PET-OMAD-S (machine-learned potential) gives CsRbSn2Br6 (R32) a heat of formation of -1.32 eV atom⁻¹. LDA predicts that RbLi2InCl6 (R-3) (remark: doubtful: it includes the strain energy of another functional's geometry) has a heat of formation of -1.78 eV atom⁻¹. HSE06 predicts that TiZnGa (P-6m2) has a heat of formation of -0.35 eV atom⁻¹. RPA@r²SCAN predicts that LiAgO (F-43m) has a heat of formation of -0.73 eV atom⁻¹. HSE06 predicts that TiNbCo2NiAl (C2/m) has a heat of formation of -0.14 eV atom⁻¹. MS0 predicts that Fr2GeCl4 (I4/mmm) has a heat of formation of -1.59 eV atom⁻¹. WC predicts that MnRhPtAl (F-43m) has a heat of formation of -0.67 eV atom⁻¹. HSE06 gives HfRhCo4 (F-43m) a heat of formation of -0.34 eV atom⁻¹. BEEF-vdW predicts that LiTiPdAl (F-43m) has a heat of formation of -0.53 eV atom⁻¹. PBEsol predicts that Sr2Cu2HfSe5 (C2/m) has a heat of formation of -1.26 eV atom⁻¹. HSE06 predicts that Mg3CdHg2Te6 (C2/m) has a heat of formation of -0.55 eV atom⁻¹. r²SCAN+rVV10 gives Mg2AuIn (Cmmm) a heat of formation of -0.31 eV atom⁻¹. vdW-DF-cx gives MgLaPd2Ge2 (P-3m1) (remark: doubtful: it includes the strain energy of another functional's geometry) a heat of formation of -0.78 eV atom⁻¹. PBEsol predicts that NbOsSb (F-43m) has a heat of formation of -0.24 eV atom⁻¹. MACE-MPA-0 (machine-learned potential) gives BaLa2Se3 (P-3m1) a heat of formation of -2.00 eV atom⁻¹. rVV10 predicts that ZrPt2S5Se (P3m1) has a heat of formation of -0.81 eV atom⁻¹. AM05 predicts that cubic double perovskite Ba2ScTaO6 has a heat of formation of -3.35 eV atom⁻¹. WC gives Hf3Ag2AuZn6 (Immm) (remark: doubtful: it includes the strain energy of another functional's geometry) a heat of formation of -0.13 eV atom⁻¹. PBEsol gives LaRhGe (I41md) a heat of formation of -0.87 eV atom⁻¹. LDA gives ordered In0.5Al0.5Ge (P4/mmm) a heat of formation of 0.14 eV atom⁻¹. rVV10 predicts that ordered Ta0.75Nb0.25Te2 (R-3m) has a heat of formation of -0.26 eV atom⁻¹. r²SCAN+D3(BJ) gives Ag2CuPS4 (I-4) a heat of formation of -0.35 eV atom⁻¹. LDA predicts that HfNb2TaC4 (Pmmm) (remark: doubtful: it includes the strain energy of another functional's geometry) has a heat of formation of -0.75 eV atom⁻¹. PBEsol predicts that Rb2P2SO5 (Imm2) has a heat of formation of -1.93 eV atom⁻¹. LDA gives NbCu3 (P4/mmm) a heat of formation of 0.04 eV atom⁻¹. r²SCAN+D4 gives CsSrTlCl6 (P312) a heat of formation of -1.89 eV atom⁻¹. r2SCAN predicts that ordered In0.5Ga0.5AlO3 (R-3) has a heat of formation of -2.49 eV atom⁻¹. PET-OMat-S (machine-learned potential) predicts that KAuS2 (P4/mbm) has a heat of formation of -0.60 eV atom⁻¹. PBEsol gives ordered W0.5Mo0.5Si1.75Ge0.25 (I4mm) a heat of formation of -0.47 eV atom⁻¹. PBEsol gives CaMn2NP (Cmcm) a heat of formation of -0.92 eV atom⁻¹. SG4 gives CaAg2Zn2 (I4/mmm) a heat of formation of -0.16 eV atom⁻¹. LDA predicts that NaAg3ZrSe4 (P-43m) has a heat of formation of -0.63 eV atom⁻¹.